Computed values

DFT (r2SCAN) run on Ni-Cu-Zn compound NiCu5Zn6 [#65] finished: unscreened free-carrier plasma energy ħω_p = 8.22 eV, minimum Drude plasma frequency over polarization directions = 7.91 eV, position of the lowest plasmon resonance = 13.50 eV, plasmonic quality factor −ε1/ε2 at 633 nm = 1.7, solar absorptivity of the opaque material = 21 %, luminous transmittance of a 10 nm thick film = 45 %
r²SCAN+rVV10 run on Cs2ReI2Cl4 [#139] finished: maximum sphere-projected spin moment = 1.82 μ_B
DFT (r2SCAN) run on V-Mo-Cr compound V4MoCr5 [#123] finished: site-resolved magnetic moment (Mo) = -0.62 μ_B
r²SCAN+rVV10 shifted to the HSE06 gap run on K2HgCdBr6 (potassium mercury cadmium bromide) [#146] finished: n(E ⊥ c) at 589 nm = 2.18, index of refraction for c-polarized light (589 nm) = 2.22
DFT (r2SCAN) run on Mn-Ru-Pt-Zn compound MnRuPtZn [#216] finished: per-atom electron population of the occupied Zn(3d) states = 10, zinc 3d band centre (filled states only, Fermi level at zero) = -7.10 eV
DFT (r2SCAN) run on CaFeIrC2 (calcium iron iridium carbide) [#8] (remark: metallic, and in good metals electrons carry most of the heat) finished: K/G = 2.49, longitudinal speed of sound = 4.56 km/s, transverse sound velocity = 2.33 km/s, Debye-averaged speed of sound = 2.61 km/s, Debye temperature θD = 327 K, κph,min = 0.91 W/m-K
DFT (r2SCAN) run on SrRuGa4 [Pmma] finished: formation energy = -0.42 eV atom⁻¹
r²SCAN+rVV10 run on K3BP2 [#15] finished: mean atoms-in-molecules (AIM) basin volume for K = 22.9 Å³, mean atoms-in-molecules (AIM) basin volume for B = 18.7 Å³, mean atoms-in-molecules (AIM) basin volume for P = 40.6 Å³
DFT (r2SCAN) run on La5In4Ge [P4/mmm] finished: per-atom electron population of the occupied In(5p) states = 1.9, indium 5p band centre (filled states only, Fermi level at zero) = -1.50 eV, per-atom electron population of the occupied Ge(4s) states = 1.4, germanium 4s band centre (filled states only, Fermi level at zero) = -7.93 eV, per-atom electron population of the occupied Ge(4p) states = 2.8, germanium 4p band centre (filled states only, Fermi level at zero) = -1.73 eV
DFT (r2SCAN) run on HfTa2B6 [P6/mmm] finished: optical reflectivity R at 450 nm = 48 %, optical reflectivity R at 550 nm = 63 %, optical reflectivity R at 633 nm = 68 %, optical reflectivity R at 650 nm = 69 %
DFT (r2SCAN) run on Zr-Ni-Ga compound ZrNi2Ga5 [#139] finished: mean atoms-in-molecules (AIM) basin volume for Zr = 14.8 Å³, mean atoms-in-molecules (AIM) basin volume for Ni = 12.5 Å³, mean atoms-in-molecules (AIM) basin volume for Ga = 15.3 Å³
DFT (r2SCAN) run on Mg-Pd-Cu compound Mg4PdCu2 [#166] (remark: metallic, and in good metals electrons carry most of the heat) finished: K/G = 2.14, longitudinal speed of sound = 4.85 km/s, transverse sound velocity = 2.61 km/s, Debye-averaged speed of sound = 2.91 km/s, Debye temperature θD = 336 K, κph,min = 0.84 W/m-K
hybrid DFT (HSE06) run on BaSrMgSi2O7 [#4] finished: calculated minimum direct energy gap = 6.43 eV, calculated SOC-corrected band gap = 6.30 eV
DFT (r2SCAN) run on Ag5Au2Sn [Pbam] finished: unscreened free-carrier plasma energy ħω_p = 6.38 eV, minimum Drude plasma frequency over polarization directions = 6.11 eV, plasmonic quality factor −ε1/ε2 at 633 nm = 1.4, solar absorptivity of the opaque material = 20 %, luminous transmittance of a 10 nm thick film = 30 %, hyperbolic bandwidth = 0.00 eV
DFT (r2SCAN) run on Hf3Fe2Au [P4/mmm] finished: DOS at the Fermi level = 0.56 per eV per atom
DFT (r2SCAN) run on YPt5Si (yttrium platinum silicide) [#123] finished: plasma frequency = 4.41 eV, root-mean-square Fermi velocity = 7.63 ×10⁵ m/s, ρλ = 20.3 ×10⁻¹⁶ Ω m², ωp,min = 3.43 eV, ħω_p (max) = 4.82 eV, product of bulk resistivity and mean free path (ρ0λ) along the optimal axis = 16.7 ×10⁻¹⁶ Ω m²
DFT (r2SCAN) run on Mg-Ni-Al compound Mg2Ni3Al [#166] finished: formation energy = -0.34 eV atom⁻¹
r²SCAN+rVV10 run on C17H14ClCuN5O2 [#2] finished: total magnetic moment per atom = 0.03 μB per atom
r²SCAN+rVV10 shifted to the HSE06 gap run on CsKSnI4 [I4mm] finished: static refractive index n(0) = 2.37, clamped-ion dielectric permittivity ε(∞) = 5.62, index of refraction at 589 nm = 2.44, optical birefringence (λ → ∞) = 0.451, birefringence Δn at 589 nm = 0.362, absorption threshold for vertical transitions at α = 1 μm⁻¹ = 1.22 eV
r²SCAN shifted to the HSE06 gap run on AgAl5S8 [F-43m] finished: static refractive index n(0) = 2.43, clamped-ion dielectric permittivity ε(∞) = 5.93, index of refraction at 589 nm = 2.55, absorption threshold for vertical transitions at α = 1 μm⁻¹ = 2.60 eV, calculated excess of the optical onset over the energy gap = 0.21 eV, absorption threshold for vertical transitions at α = 10 μm⁻¹ = 4.72 eV
hybrid DFT (HSE06) run on Mg2SnSiP4 [#82] finished: calculated energy gap = 2.34 eV
r²SCAN shifted to the HSE06 gap run on BiBeF5 (bismuth beryllium fluoride) [#15] finished: static refractive index n(0) = 1.54, clamped-ion dielectric permittivity ε(∞) = 2.38, index of refraction at 589 nm = 1.56, optical birefringence (λ → ∞) = 0.070, birefringence Δn at 589 nm = 0.080, Vd = 40
DFT (r2SCAN) run on Y-Zn-Ga compound YZn3Ga2 [#12] finished: mean atomic volume = 17.6 Å³ per atom
r²SCAN+U run on MnFeF4 (manganese iron fluoride) [#14] finished: Mn-site Vzz = 3.40 ×10²¹ V/m², EFG asymmetry (Mn) = 0.09, Mn quadrupolar coupling magnitude = 27.1 MHz, highest Mn NQR frequency = 8.12 MHz, Fe-site Vzz = 17.0 ×10²¹ V/m², EFG asymmetry (Fe) = 0.29
DFT (r2SCAN) run on Ag6Sn [R-3m] finished: plasma frequency = 7.11 eV, root-mean-square Fermi velocity = 11.7 ×10⁵ m/s, ρλ = 11.7 ×10⁻¹⁶ Ω m², ωp,min = 6.93 eV, ħω_p (max) = 7.20 eV, product of bulk resistivity and mean free path (ρ0λ) along the optimal axis = 11.3 ×10⁻¹⁶ Ω m²
r²SCAN+rVV10 run on C13H11AgClN3 [#2] finished: average Bader charge of Ag = 0.46 e, average Bader charge of C = 0.26 e, average Bader charge of N = -1.33 e, average Bader charge of H = 0.08 e, average Bader charge of Cl = -0.67 e
r²SCAN+rVV10 run on Cs3YNp2Se6 [C2/m] finished: unsigned on-site spin magnetic moment (Np, w/ SOC) = 3.59 μ_B, total ms (with SOC) = 7.76 μB per formula unit
DFT (r2SCAN) run on HfTaCAs [P-3m1] finished: Hf 5d partial density of states at the Fermi level per eV per Hf atom = 0.26, Ta 5d partial density of states at the Fermi level per eV per Ta atom = 0.18, C 2p partial density of states at the Fermi level per eV per C atom = 0.034, As 4s partial density of states at the Fermi level per eV per As atom = 0.005, As 4p partial density of states at the Fermi level per eV per As atom = 0.086
DFT (r2SCAN) run on InSnO2 (indium tin oxide) [#166] (remark: metallic, and in good metals electrons carry most of the heat) finished: K/G = 2.55, longitudinal speed of sound = 5.13 km/s, transverse sound velocity = 2.60 km/s, Debye-averaged speed of sound = 2.92 km/s, Debye temperature θD = 346 K, κph,min = 0.91 W/m-K
r²SCAN with spin–orbit coupling run on Cd4Te2SeS [#121] finished: valence-band split-off energy = 0.57 eV, SOC-induced valence-band spin splitting = 0.00 meV, spin splitting of the conduction band = 0.00 meV
hybrid DFT (HSE06) run on Cs2UNp2Te6 (cesium uranium neptunium telluride) [#12] finished: calculated energy gap = 1.25 eV
DFT (r2SCAN) run on Lu-Tl compound Lu3Tl5 [#63] finished: per-atom electron population of the occupied Lu(5d) states = 2.1, lutetium 5d band centre (filled states only, Fermi level at zero) = -2.49 eV, per-atom electron population of the occupied Lu(4f) states = 14, lutetium 4f band centre (filled states only, Fermi level at zero) = -5.86 eV, per-atom electron population of the occupied Tl(6s) states = 1.3, thallium 6s band centre (filled states only, Fermi level at zero) = -6.79 eV